Simulation summary

* tetragonal Li2HgBr4 [P-42m, #111], Ga_{Hg}, 1 out of 4: GGA-PBEsol (remark: doubtful) total magnetization of the cell 0.209 μB, largest atomic spin magnetic moment 0.016 μB
* beta-Al2TiO5, Cr_{Al}, doped with 25% chromium: WC total magnetization of the cell 3 μB, largest atomic spin magnetic moment 2.588 μB
* ZnTa2O6 [P42/mnm], Nb substituting for Zn, 1 in 4: r²SCAN+rVV10 total magnetization of the cell 2.906 μB, largest atomic spin magnetic moment 1.129 μB
* triclinic NaAuI4O12 [P1, #1], Zr_{I} (site 2 of 4), 1 out of 8: vdW-DF-C09 total magnetization of the cell 1 μB, largest atomic spin magnetic moment 0.284 μB
* orthorhombic Ba2CuF6 [Cmce, #64], neutral V_{Cu}, 36-atom host supercell: r²SCAN (remark: doubtful: the moment doesn't fit the electron count, so bands are partly filled on this k-mesh) total magnetization of the cell 3.251 μB, largest atomic spin magnetic moment 1.075 μB
* HgZn2S2Se [P3m1], Tl substituting for Hg, 1 in 4: r²SCAN (remark: doubtful: the moment doesn't fit the electron count, so bands are partly filled on this k-mesh) total magnetization of the cell 0.778 μB, largest atomic spin magnetic moment 0.157 μB
* Si8C7Ge [F-43m], neutral C vacancy (site 2 of 2), 64-atom cell: TPSS (remark: doubtful) total magnetization of the cell 0.219 μB, largest atomic spin magnetic moment 0.013 μB
* CuF3, Br substituting for F in a sheet, 1 in 24: r²SCAN (remark: doubtful: two programs disagree under PBEsol) total magnetization of the cell 16 μB, largest atomic spin magnetic moment 1.202 μB
* In2Ga2SSe3 [P3m1], Mn substituting for In (next to 1 In and 3 S), 1 in 8: rev-vdW-DF2 total magnetization of the cell 3.993 μB, largest atomic spin magnetic moment 3.798 μB
* PdN2O6, neutral V_{N} in a sheet, 36-atom host supercell: PBEsol+SOC total magnetization of the cell 0.999 μB, largest atomic spin magnetic moment 0.318 μB, largest orbital moment magnitude on any atom 0.005 μB
* trigonal Pb5SnS3Se3 [P3m1, #156], Sb_{S} (site 1 of 3), 1 out of 9: M06-SX (remark: doubtful) total magnetization of the cell 0.991 μB
* MgAl2O4 spinel [Fd-3m, #227], Cu_{Mg}, doped with 12.5% copper: PBEsol+U total magnetization of the cell 0.999 μB, largest atomic spin magnetic moment 0.582 μB
* triclinic Ba2LaRuO6 [P-1, #2], P_{Ru}, 1 out of 4: r²SCAN (remark: not the ground state) total magnetization of the cell 9 μB, largest atomic spin magnetic moment 1.805 μB
* wolframite-type ScTaO4 [P2/c], Lu substituting for Ta, 12.5% Lu: r²SCAN total magnetization of the cell 2 μB, largest atomic spin magnetic moment 0.685 μB
* rhombohedral BaSrTl2I6 [R3, #146], Te_{I} (site 1 of 2), doped with 8.33% tellurium: HLE16 total magnetization of the cell 1.01 μB, largest atomic spin magnetic moment 0.480 μB
* K2PbSeTe [P-1], Au substituting for Pb, 1 in 6: r²SCAN total magnetization of the cell 1 μB, largest atomic spin magnetic moment 0.167 μB